Simulation summary

r2SCAN gives migration of the C interstitial in dititanium nitride [P42/mnm] (at rest C takes a site of N and pushes that atom out, at the highest saddle for diffusion along [001], C next to 4 Ti) a vibrational energy ħω of C in the fixed host (lower of two modes across the path) of 86 meV and a vibrational energy ħω of C in the fixed host (higher of two modes across the path) of 86 meV.
r2SCAN gives C trapped at a vacancy of Ni in Ni3Si [Pm-3m] (C next to 5 Ni) a vibrational energy ħω of C in the fixed host (lowest of three modes) of 58 meV, a vibrational energy ħω of C in the fixed host (middle of three modes) of 101 meV and a vibrational energy ħω of C in the fixed host (highest of three modes) of 101 meV.